Crystal; Symmetry; Theory; B_R (300 K, PBEsol) [GPa]
orthorhombic Sc₃BiAs; No. 62; PBEsol, Reuss's bound at 300 K; 76.4
rhombohedral Sc₂WAl₃; No. 166; PBEsol, Reuss's bound at 300 K; 112.4